DFT results

Crystal, System, Theory, Remark, Reaction energy of the ligand's uptake [eV]
"chlorinated monoclinic HfO2(-111), with 9.2 Cl per nm²", "reaction Hf* + en(g) → Hf(en)* (en = ethylenediamine) at a top Hf atom (originally bonded to 4 O and 3 Cl), 1.31 nm² cell", r2SCAN+rVV10, not checked against measurements; includes the strain of a crowded layer; may include a rearrangement of the surface, -2.38
a-Al2O3 with an areal fluorine density of 7.2×10¹⁴ cm⁻², "reaction Al* + F* + HBr(g) → AlBr* + HF(g) at a top Al atom (originally bonded to 2 O and 2 F), A = 1.11 nm² per surface cell", rev-vdW-DF2//r2SCAN+rVV10, "not checked against measurements; one patch of a glass that a learned potential made; the surface is metastable, as it has a lower form", 0.27
(01-12) face of α-AlF3 after addition of one AlF3 formula unit, "reaction Al* + F* + Al(CH3)3(g) → Al(CH3)* + AlF(CH3)2(g) at the added Al atom (originally bonded to 5 F), A = 1.92 nm² per surface cell", HSE06-D3(BJ)//r2SCAN+rVV10, not checked against measurements, -0.33
fluorine-passivated β-Ga2O3(010) with 11.6 fluorine atoms per nm², "reaction Ga(hfac)2* + F* + Hhfac(g) → Ga(hfac)3* + HF(g) at a top Ga atom (originally bonded to 3 F and 2 O), A = 1.37 nm² per surface cell", rev-vdW-DF2//r2SCAN+rVV10, "not checked against measurements; a state may be metastable; crowded by its periodic images; the surface is metastable, as it has a lower form", 0.73
β-ZrF4(100) with one added ZrF4 unit, "reaction Zr(C2H5)2* + F* + Zn(C2H5)2(g) → Zr(C2H5)3* + ZnF(C2H5)(g) at the added Zr atom (originally bonded to 6 F), A = 1.54 nm² per surface cell", rev-vdW-DF2//r2SCAN+rVV10, not checked against measurements, 1.70